* cubic ordered Mg0.5Cd0.5Cu [Fm-3m, #225]: HSE06 hybrid DFT volume 16 Å³ per atom